{"formula": "amorphous InZnO_x (In/Zn = 5/1)", "case": "Zn atom (with a share of the trapped electrons; neighbours O at 1.94, 1.96 and 2.06 Å; nearest metal In at 2.65 Å; 4.12 Å from the defect) at interstitial H (charge -1; as a hydroxyl; nearest metals In at 2.5 Å, In at 2.6 Å, In at 2.6 Å, In at 2.8 Å and In at 2.9 Å)", "xc": "r2SCAN ΔSCF", "remark": "not checked against measurements; a learned potential made the glass; it may ionize in a larger cell; metals trap two of the electrons, and in HSE06 such forms are almost never as stable as charge +1; without the cell's charged background, about 0.2 eV higher per unit of positive charge", "core-electron binding energy shift ΔCEBE of Zn 2p from the Zn mean in the defect-free film [eV]": -0.14}
{"formula": "hydroxylated α-cristobalite SiO2(101) (single silanols, 4.9 OH/nm²)", "case": "C atom (in C4H13N2OSi; bonded to 3 H and N; one of 4 alike) of the adsorbed product of the step O-SiH(NMe2)2* + H2O2 → O-Si(NMe2)2(OH)* + H2O (earlier: SiH(NMe2)3 binds at O-H and loses NMe2 as HNMe2), coverage 0.61 per nm²", "xc": "r2SCAN on r2SCAN+rVV10 geometries", "remark": "the product may have lower forms", "ground-state partial charge on C from Bader analysis [e]": 0.31, "C Bader charge (core-hole state, incl. hole charge) [e]": -0.75, "core-hole-induced increase in the adsorbate's Bader electron count (overestimates CT)": 0.07, "difference between the highest and lowest initial-state C 1s shifts of like atoms [eV]": 0.29}
{"formula": "AlH(N(CH3)3) adsorbed on Al/Cu-terminated η2-CuAl(001) (axes b < c < a)", "xc": "r2SCAN+rVV10//rev-vdW-DF2", "remark": "the same calculation in rev-vdW-DF2 missed its lab check", "formation energy relative to Al(s), CH4(g), NH3(g) and H2(g) [eV]": 1.54}
{"formula": "amorphous GaZnO_x (Ga/Zn = 1/5)", "case": "O atom (bonded to 1 Ga and 3 Zn at 1.85 to 2.40 Å), defect-free, quenched sample 5", "xc": "LAK on r2SCAN geometries", "remark": "such values missed their lab check; a learned potential made the glass", "¹⁷O quadrupole coupling constant (C_Q) [MHz]": 3.37}
{"formula": "α-Al2O3", "sg": "R-3c", "case": "Ca on Al's site next to Cl on O's site, charge +1, spin 1/2, about C1 symmetry, nucleus: Al with 6 O at 1.85 to 1.97 Å, 1.87 Å from the atom with the most spin", "xc": "DD-PBE0 on HSE06 geometries", "Voronoi spin population of the atom [electrons]": -0.005}
{"formula": "reactant-side complex (gas-phase silylation, InF3 + SiH2Cl2 → In(SiHCl2)F2 + HF)", "case": "singlet", "xc": "PW6B95-D3(BJ)//ωB97X-D3(BJ)", "remark": "not checked against measurements", "H_rel (298 K, separated reactants as zero) [kJ/mol]": -58.4}
{"formula": "Mo(N(CH3)2)2 adsorbed on Mo/Si-terminated tetragonal MoSi2(110)", "xc": "RPBE//rev-vdW-DF2", "remark": "the same calculation in rev-vdW-DF2 missed its lab check", "formation energy relative to Mo(s), CH4(g), NH3(g) and H2(g) [eV]": 4.82}
{"formula": "clean Al(111)", "case": "band of the Al-Cl stretch of Cl bonded to Al (one mode per cell) at the reacting site after the step MoCl4* → MoCl3* + Cl* (earlier: MoCl5 dissociates at its bond to Cl), 1.1 nm² cell", "xc": "r2SCAN+rVV10", "remark": "not checked against measurements; the product may have lower forms", "infrared intensity I_⊥ (per cell, field perpendicular to the surface plane) [km/mol]": 35}
{"formula": "amorphous GaZnO_x (Ga/Zn = 1/2)", "case": "O atom (bonded to 1 Ga and 3 Zn; 2.94 Å from the defect) at an O vacancy holding one H (charge +1; as H on metal; the missing O was bonded to 1 Ga and 3 Zn; nearest metals Ga at 1.8 Å, Zn at 2.3 Å, Zn at 2.4 Å, Zn at 2.5 Å and Zn at 3.6 Å)", "xc": "r²SCAN", "remark": "such values missed their lab check; a learned potential made the glass; the sign means little, as η is near 1", "¹⁷O quadrupole coupling constant (C_Q) [MHz]": -1.48, "asymmetry parameter η of the electric field gradient tensor": 0.95}
{"formula": "In-Ga-Zn oxide (amorphous, 1:4:1 metal atomic ratio)", "case": "O atom (bonded to 2 Ga and 1 Zn; 3.75 Å from the defect) at an O vacancy holding one H (charge +1; as H on metal; the missing O was bonded to 1 In and 2 Ga; nearest metals Ga at 2.0 Å, In at 2.1 Å, Ga at 2.2 Å, Ga at 3.1 Å and In at 3.6 Å)", "xc": "LAK on r2SCAN geometries", "remark": "such values missed their lab check; a learned potential made the glass", "¹⁷O quadrupole coupling constant (C_Q) [MHz]": 5.68}
{"formula": "bixbyite In2O3", "sg": "Ia-3", "case": "complex formed by Ga substituting for In and Mo substituting for In (Ga_In–Mo_In), charge +3, on the In site with 6 O at 2.13 to 2.23 Å", "xc": "r²SCAN", "remark": "such values missed their lab check, which had only other elements", "In 3d initial-state CLS (binding-energy scale, perfect-crystal reference) of one atom at a distance of 3.8 Å from the defect centre [eV]": 0.86, "In 3d initial-state CLS (binding-energy scale, perfect-crystal reference) of one atom at a distance of 4.6 Å from the defect centre [eV]": 0.80, "In 3d initial-state CLS (binding-energy scale, perfect-crystal reference) of one atom at a distance of 4.8 Å from the defect centre [eV]": 0.79}
{"formula": "two α-In2Se3-type In2S3 layers, the upper one fourfold side up and the lower one fourfold side down, sliding from AbBcA BaCcB to AbBcA CbAaC stacking", "case": "at -4% biaxial strain, sites lettered from the bottom, anions in capitals", "xc": "optB86b-vdW", "remark": "not checked against measurements; a layer's own planes slip at some shifts, so it may keep its form only by symmetry", "fixed lattice constant (a = (1 + ε)a_monolayer at the applied strain ε) [angstrom]": 3.727, "shift in the vacuum electrostatic potential step, Δ(V_above − V_below) [mV]": -22.1, "2D switchable OOP polarization (half the absolute change in dipole moment per area) [pC/m]": 0.098}
{"formula": "Gd-doped rutile TiO2 with 1 Gd replacing Ti and 1 interstitial H per 16 formula units", "case": "lowest arrangement found, stress-free, space group P1, the ideal rutile cell's axes a ≤ b", "xc": "r2SCAN+rVV10", "remark": "not checked against measurements; the rutile cell can't hold a distortion that may lower it; the cell is polar, so this may be a frozen ferroelectric's response; undoped rutile TiO2 comes out much too soft; includes local shifts around the defects", "polarization estimated from nominal ionic charges [μC/cm2]": 8.9}
{"formula": "Si-terminated IrSi(011) with subsurface interstitial F", "case": "axes b < a < c, the most weakly bound atom of an adsorbed layer of 5.1 F atoms/nm² (4 per cell), with the others left on the surface, most stable site 2.15 to 4.3 Å deep", "xc": "rev-vdW-DF2", "remark": "a whole plane shifted sideways, so it may depend on the slab's size", "largest atomic displacement in the host lattice caused by all the cell's fluorine atoms together [angstrom]": 0.76, "energy cost of the host-lattice distortion caused by all F atoms in the cell together [eV]": 2.71}
{"formula": "MgO", "sg": "Fm-3m", "case": "interstitial Cu, charge +2, 1 unpaired electron, no free-carrier scattering, 1e20 defects/cm³", "xc": "PBEsol (partly with r2SCAN force constants) + T-matrix and Boltzmann transport", "remark": "the same calculation in r2SCAN missed its lab check on dopants that give free carriers; the defect's scattering is probably a little low; leaves out scattering by the defect's spin or reorientation; rough, as an atom is too loosely held to be harmonic; sensitive to a small gap between the defect's levels", "mode-averaged phonon-defect scattering rate at 2 THz with only the interatomic force constants (IFCs) perturbed [ns⁻¹]": 210, "mode-averaged phonon-defect scattering rate at 3 THz with only the interatomic force constants (IFCs) perturbed [ns⁻¹]": 540, "mode-averaged phonon-defect scattering rate at 4 THz with only the interatomic force constants (IFCs) perturbed [ns⁻¹]": 310, "mode-averaged phonon-defect scattering rate at 6 THz with only the interatomic force constants (IFCs) perturbed [ns⁻¹]": 260, "mode-averaged phonon-defect scattering rate at 8 THz with only the interatomic force constants (IFCs) perturbed [ns⁻¹]": 210, "mode-averaged phonon-defect scattering rate at 12 THz with only the interatomic force constants (IFCs) perturbed [ns⁻¹]": 290}
{"formula": "clean Ta(110)", "case": "C atom (in C3H7O; bonded to H, O and 2 C) of reacted iPrOH (split into C3H7O (on Ta) and H (on Ta)), coverage 0.81 per nm²", "xc": "r2SCAN+rVV10", "remark": "other products may be lower", "d(C–H) [angstrom]": 1.10, "d(C–O) [angstrom]": 1.49, "r(C-C) [angstrom]": 1.51, "height above the topmost non-hydrogen atom of the adsorbate-free surface [angstrom]": 2.8}
{"formula": "a free-standing (011) film of 8 cation layers cut from polar orthorhombic (Pca21) Hf0.5Zr0.5O2", "case": "polar axis c, Hf and Zr in alternate planes, with 3 × (O replaced by NH) on each face per 37 Å² cell", "xc": "r2SCAN+rVV10", "remark": "not checked against measurements; includes the effect of the field from its faces' net charge; the bare film is only metastable; it may have no barrier to the lower form; only metastable", "E_sub per O replaced by NH (referenced to the clean slab, NH3 consumed, H2O formed, negative if favored) [eV]": 0.983}
{"formula": "fluorine-doped silicate glass (SiOF) with 7 at% F (Si36F8O68 supercell)", "case": "reaction Si-F + H2S → Si-SH + HF of one molecule with one Si-F bond, at one 1.58 Å bond picked for a low transition state and for a low product, with the attacked Si bonded to 1 F and 3 O, and the leaving F to 1 Si", "xc": "r2SCAN+rVV10", "remark": "barely checked against measurements; the glass is a bond-switching model; probably about 0.2 eV too low, to judge by coupled cluster on molecules", "saddle-point energy (isolated molecule + pristine glass taken as zero) [eV]": 1.46, "transition-state energy above the molecule's lowest state beside the bond [eV]": 1.86}
{"formula": "one Na atom on free-standing pristine monolayer 1H-WSe2, at 2% biaxial tension", "case": "at the transition state for passing through", "xc": "r2SCAN+rVV10", "structural deformation energy of the sheet [eV]": 5.19}
{"formula": "the aqueous cleavage of the Si-Si bond of Si(OH)3-SiH2SiH3 (a cluster model of silicon) by OH⁻", "case": "3 further explicit waters, etchant at 1 mol/L, associative path", "xc": "ωB97M-V/C-PCM//B3LYP-D4", "remark": "this method missed its lab check", "Gibbs free energy of the reactant complex relative to the separated reactants at 25 °C [kJ/mol]": -19.2, "ΔG‡(TS1) vs. separated reactants (Si–O formation, 25 °C) [kJ/mol]": 26.7, "G_rel of the 1st intermediate (adduct, T = 25 °C, referenced to separated reactants) [kJ/mol]": 4.9, "free energy of the second transition state (Si–Si bond breaking) with respect to the isolated reactants at 25 °C [kJ/mol]": 4.7, "Gibbs free energy of the second intermediate (bond cleaved, new group on the central atom) relative to the separated reactants at 25 °C [kJ/mol]": -42.5, "Gibbs energy ΔG of transition state 3 (hydrogen transfer step) with respect to infinitely separated reactants at 25 °C [kJ/mol]": -29.4}
{"formula": "luzonite Ga3AlAs4", "sg": "P-43m", "case": "Bi on Ga's site, an ordered alloy", "xc": "DD-RSH-CAM", "emission FWHM at 300 K for electron capture in charge state +1 [eV]": 0.20}
{"formula": "rutile TiO2", "sg": "P42/mnm", "case": "Tc on Ti's site, charge -2, spin 3/2, about Cs symmetry, nucleus: Ti with 6 O at 2.00 to 2.03 Å, 3.58 Å from the atom with the most spin", "xc": "PBEsol on HSE06 geometries", "remark": "hardly checked against measurements for such a metal; this charge is never the stable one; the orbital term is left out, and may be large", "⁴⁷Ti anisotropic hyperfine coupling b (A∥ = a + 2b) [MHz]": 2.14}
{"formula": "C diffusion along the coincidence interface of Mo(110) with two sheets of graphene", "case": "matched at 16:22 surface cells, rotated by 6.2°, graphene strained by -0.1% and -2.6%", "xc": "RPBE+D4", "remark": "the same calculation in r2SCAN missed its lab check; an idealized interface; some host atoms leave their sites in the lowest form; its electronic state is unsure; its dispersion energy is unsure", "interstitial C migration energy along [-111] [eV]": 1.50, "interstitial C migration energy along [1-12] [eV]": 1.50}
{"formula": "alpha-CaF2", "case": "Al interstitial defect (Al_i), in the lowest form on its migration path", "xc": "r²SCAN", "remark": "a rival form or path lies close; not checked against measurements", "relaxation volume at charge +1, Fermi level at the top of the valence band [Å³]": 23.4, "relaxation volume of the defect with charge +1, electron chemical potential at the CBM [Å³]": 34.1}